Computed values

## RbBaVS4 in P21/m
PBE results
magnetic moment per atom: 0.00 μB/atom